Simulation summary

Ag2Ge2LaSr in P-3m1, #164, (11-20) surface, 6.8 Å thin film by EV93 → work function φ 3.3 eV
AuBr6Cs2Cu in I4/mmm, #139, (1 0 0) surface, 15.1 Å thin film by HISS+SOC → E_vac − E_CBM 4.9 eV
CoFeGaTi in F-43m, #216 by DFT-PBEsol → formation energy -0.5 eV atom⁻¹
In8RhSc2 in P4/mmm, #123, neutral In interstitial, vs. pure elements, 33 atoms/cell by r2SCAN+rVV10 → E_f 2.2 eV
Re6SiV5 in Cmmm, #65 by DFT (r2SCAN) → formation energy -0.4 eV atom⁻¹
Al3As2In3P4 in P3m1, #156, P-site N (site 4 of 4), site fraction 1/12 by DFT-PBEsol → ΔE_sub 0.3 eV
Fe4Ni in R-3m, #166, (10-11) surface, 4.2 Å thin film by r2SCAN+rVV10 → work function φ 4.4 eV
CoSiTi in P-62m, #189 by WC → density of states N(E) averaged over approximately EF ± 0.4 eV 0.714 states/eV per atom
CoMoRu5W in Amm2, #38 by DFT (r2SCAN) → cell length a 4.284 Å, unit-cell parameter b 5.417 Å, c 9.376 Å
AlCuNiZr in P-3m1, #164, Al-site Hg (next to 6 Ni), site fraction 1/8 by rMS-RPBEl → density of states N(E) averaged over approximately EF ± 0.4 eV 0.565 states/eV per atom
RhPd2In6 in P-3m1, (11-20) surface, 8.9 Å film by hybrid DFT (HSE06) → work function φ 4.2 eV
As5Ga2In4P in C2, #5, In-site Pb (next to 3 As and 1 P), site fraction 1/12 by SevenNet-0 (machine-learned potential) → ΔE_sub 0.8 eV
Cl5Fr2OW in I4mm, #107, O-site N, site fraction 1/4 by hybrid DFT (HSE06) (remark: doubtful: it includes the strain energy of another functional's geometry) → ΔE_sub 2.8 eV
CsKTi2O12I2 in C2 by DFT (r2SCAN) (remark: doubtful) → hole effective mass (harmonic mean over directions) 3.625 m₀
Al7Au in Fm-3m, #225, Al-site Zn (next to 12 Al), site fraction 1/56 by DFT (r2SCAN) (remark: doubtful) → density of states N(E) averaged over approximately EF ± 0.4 eV 0.348 states/eV per atom
BrNaO2 in P21/c, #14 by DD-r2SCANH → calculated max. energy gap near EF 5.340 eV, calculated ε(lowest unoccupied) − ε(highest occupied) 5.340 eV